Simulation summary

crystal, symmetry, case, method, remark, result
Y3Zn, No. 123, -, MS2, -, ΔEf -0.16 eV/atom
ordered Ga0.5Al0.5P, No. 160, +0.75% equibiaxial strain in (0001), r2SCAN, -, a 3.891 Å; lattice constant c 18.85 Å; D_calc 3.197 g/cm³; average nearest-neighbour interatomic distance 2.368 Å; minimum distance from Ga to its nearest neighbors 2.368 Å; maximum first-shell Ga–neighbour separation r_max 2.379 Å
Zr3S2Se4, No. 146, "uniaxial [0001] strain of +2%, laterally clamped", PET-OMat-S+D3(BJ) (machine-learned potential), without LO-TO splitting, highest phonon wavenumber at q = 0 (without LO–TO splitting) 305 cm⁻¹
Cd2PbS2Te, No. 156, -, r2SCAN, -, cell volume per atom 31.9 Å^3/atom
CuBi2CrO6, No. 12, -, HSE06, doubtful, calculated band gap 1.09 eV
SrAuZn, No. 74, -, PET-OMat-S (machine-learned potential), -, ΔEf -0.46 eV/atom
Sc6CuAuIn4, No. 139, -, r2SCAN, -, density of electronic states g(E) within roughly 0.4 eV on either side of the Fermi level 0.737 states/eV per atom
Sc6Bi2SbS3, No. 12, uniaxial strain ∥ [010]: +0.8%, r2SCAN, -, a 6.740 Å; lattice constant b 11.78 Å; lattice constant c 6.968 Å; D_calc 5.746 g/cm³; average nearest-neighbour interatomic distance 2.719 Å; minimum distance from Sb to its nearest neighbors 2.911 Å
ordered In0.25Ga0.75P0.25Sb0.75, No. 25, -, M08-HX, doubtful, calculated band gap 2.65 eV
Hf4ZnCu, No. 123, -, vdW-DF-cx, -, ΔEf -0.17 eV/atom
PtSi2, No. 58, -, HSE06, -, ΔEf -0.50 eV/atom
ordered Cd0.8Zn0.2S0.2Te0.8, No. 160, -0.5% equibiaxial strain in (11-20), PBEsol, without LO-TO splitting, highest phonon wavenumber at q = 0 (without LO–TO splitting) 270 cm⁻¹